DFT results

We ran r²SCAN+rVV10 on (Ni_WV_S) pair in suspended monolayer 2H-WS2 (remark: not checked against measurements) and found that its formation energy when neutral (from fcc Ni, bcc W and α-S) is 5.74 eV.